First-principles data

Crystal	Space group	Functional	Remark	Result
Ga2Pt3Yb	P6/mmm	r2SCAN meta-GGA	-	average Yb Bader charge 1.54 e; average Pt Bader charge -0.91 e; average Ga Bader charge 0.59 e
KAgTcBr6	P-31c	r2SCAN+rVV10	-	Br 4p orbital occupancy per atom 5.4; occupied Br 4p band center relative to the valence band maximum -2.29 eV
Mn2MoNb3	P4/mmm	r2SCAN meta-GGA	metallic, and in good metals electrons carry most of the heat	B/G 2.45; longitudinal sound velocity 5.03 km/s; transverse sound velocity 2.58 km/s; Debye sound velocity v_D 2.89 km/s; Debye temp. 343 K; minimum lattice thermal conductivity κ_min 0.90 W m-1 K-1
NiLaSi2	Cmcm	r2SCAN meta-GGA	-	Si 3p orbital occupancy per atom 2.9; normalized first moment of the occupied Si 3p projected density of states about E_F -3.27 eV
Ni2Y3Ge4	C2/m	r2SCAN meta-GGA	-	hyperbolic bandwidth 0.00 eV; mean imaginary part of the interband dielectric function from 800 to 2500 nm 31
Bi8AuNi3	R-3	r2SCAN meta-GGA	-	ε_1 at 633 nm -13; imaginary part of the relative permittivity at 633 nm 30
PuCu2RbBr6	R-3	r2SCAN+rVV10 shifted to the HSE06 gap	-	direct absorption onset at α = 1 μm⁻¹ 3.02 eV; calculated E_onset − E_g 0.13 eV; direct absorption onset at α = 10 μm⁻¹ 3.11 eV; linear absorption coefficient (direct transitions, 589 nm) 0.00 per μm; limiting efficiency of a 0.5-micrometre-thick solar cell based on the direct absorption spectrum 4.2 %
SnSeS	Pmn21	r2SCAN+rVV10	-	occupied S 3p band center relative to the valence band maximum -2.26 eV
MoCrLaO6	P-31c	r2SCAN+U	-	m_e* 2.60 m_e
Au3Pd2Mn2	C2/m	r2SCAN meta-GGA	-	mean atoms-in-molecules (AIM) basin volume for Mn 11.1 Å^3; mean atoms-in-molecules (AIM) basin volume for Pd 16.4 Å^3; mean atoms-in-molecules (AIM) basin volume for Au 19.1 Å^3
Rh5CsS8	C2/m	r2SCAN meta-GGA	-	electron DOS mass m_de 5.3 m_e; 300 K effective density of conduction-band states N_C 3.1e+20 cm^-3; energy offset of the second conduction band from the first 0.17 eV; hole mass 2.0 m_e; density-of-states mass m_d* for holes 4.5 m_e; effective density of states for holes at T = 300 K 2.4e+20 cm^-3
PtY3Ge3	C2/m	r2SCAN meta-GGA	-	average Y Bader charge 1.62 e; average Pt Bader charge -1.52 e; average Ge Bader charge -1.11 e
Ni4Mg8La	I4/mmm	r2SCAN meta-GGA	-	volume per atom 17.9 Å³/atom
PtPd3Ti2	Cmmm	r2SCAN meta-GGA	-	C_abs/V of a small sphere in water (400–700 nm) 9.5 μm²/μm³; C_abs/V of a small sphere in water (700–1350 nm) 3.8 μm²/μm³
SmPrNBr3	C2/m	r2SCAN+rVV10	4f levels left out	energy above hull (E_hull) 10 meV atom⁻¹; ρ_calc 5.52 g/cm³
MoSn2O6	P42/mnm	r2SCAN+U	-	maximum integrated spin magnetization within an atomic sphere 1.13 μB; energy of the lowest competing magnetic order relative to the lowest altermagnetic order -2.0 meV per magnetic atom
ZnPd4Ca2Si3	P-4m2	r2SCAN meta-GGA	-	incompressibility 111 GPa
XeF2N2O4	P-1	r2SCAN+rVV10	-	stiffness coefficient c24 -2.1 GPa; stiffness coefficient c25 0.2 GPa; stiffness coefficient c26 2.2 GPa; stiffness coefficient c34 0.1 GPa; stiffness coefficient c35 -2.4 GPa; stiffness coefficient c36 0.4 GPa
RhAlCa2O6	C2/m	r2SCAN meta-GGA	-	Drude plasma frequency 1.99 eV; rms Fermi velocity ⟨v_F²⟩^(1/2) 2.21 ×10⁵ m/s; figure of merit ρ_0λ 29.6 ×10⁻¹⁶ Ω m²; minimum plasma energy ħω_p 1.78 eV; highest plasma frequency ω_p in any direction 2.16 eV; product of resistivity and electron mean free path along the most favourable axis 26.5 ×10⁻¹⁶ Ω m²
YN5H27B3	P63	HSE06 hybrid DFT	-	calculated minimum vertical gap between the valence and conduction bands 6.57 eV; calculated energy gap including spin-orbit interaction 6.44 eV
K2MnBr5	I4mm	r2SCAN+U+rVV10	-	energy above hull (E_hull) 71 meV atom⁻¹; ρ_calc 3.35 g/cm³
Al2IrTa3C	Fd-3m	r2SCAN meta-GGA	-	Ta 5d orbital occupancy per atom 3.9; normalized first moment of the occupied Ta 5d projected density of states about E_F -3.21 eV; Ir 5d orbital occupancy per atom 8.1; normalized first moment of the occupied Ir 5d projected density of states about E_F -3.68 eV; Al 3p orbital occupancy per atom 2.4; normalized first moment of the occupied Al 3p projected density of states about E_F -3.95 eV
TlCeCu2F8	I422	r2SCAN+U	-	Ce 4f orbital occupancy per atom 1.1; occupied Ce 4f band center relative to the valence band maximum -0.59 eV; Cu 3d orbital occupancy per atom 9.2; occupied Cu 3d band center relative to the valence band maximum -3.19 eV; F 2p orbital occupancy per atom 5.6; occupied F 2p band center relative to the valence band maximum -5.26 eV
Mn2BaAsN2	P-1	r2SCAN meta-GGA	-	volume scaling exponent of the magnetic moment 0.67; bulk modulus of elasticity 28.8 GPa
Ac2MgGa7	P-4m2	r2SCAN meta-GGA	-	Ga 4p orbital occupancy per atom 2.2; normalized first moment of the occupied Ga 4p projected density of states about E_F -3.56 eV
RbTl2RuF8	P2/m	r2SCAN meta-GGA	-	Rb 4p orbital occupancy per atom 6.0; occupied Rb 4p band center relative to the valence band maximum -8.60 eV; Tl 6s orbital occupancy per atom 1.8; occupied Tl 6s band center relative to the valence band maximum -2.42 eV; Tl 6p orbital occupancy per atom 0.4; occupied Tl 6p band center relative to the valence band maximum -2.56 eV
SnNi5Sc12	Immm	r2SCAN meta-GGA	-	d_NN(Ni–Ni) 2.37 Å; nearest-neighbour Sc–Ni distance 2.46 Å; nearest-neighbour Sc–Sn distance 3.10 Å
In2BaSe4	Fddd	r2SCAN + SOC	-	energy separation of the spin-split valence bands 0.00 meV; coefficient α of the SOC-induced valence-band spin splitting 0.00 eV Å; conduction-band spin splitting 0.00 meV; conduction-band spin-splitting coefficient α 0.00 eV Å
CrCl2	Pnnm	r2SCAN+U shifted to the HSE06 gap	-	refractive index along the a axis at 589 nm 1.84; refractive index n along [010] at λ = 589 nm 1.82; index of refraction along c at a wavelength of 589 nm 1.92
CdS6I2	C2/m	r2SCAN+rVV10 shifted to the HSE06 gap	-	zero-frequency electronic refractive index 2.34; ε_inf 5.45; n(589 nm) 2.47; double refraction at long wavelengths 0.299; Δn(589 nm) 0.352; ν_d 12
SnCrLi2F6	P1	r2SCAN+U	-	net spin moment 0.00 Bohr magnetons per atom
Pt3Sc5	P4/ncc	r2SCAN meta-GGA	-	Sc 3d orbital occupancy per atom 1.8; normalized first moment of the occupied Sc 3d projected density of states about E_F -2.20 eV; Pt 5d orbital occupancy per atom 9.0; normalized first moment of the occupied Pt 5d projected density of states about E_F -3.96 eV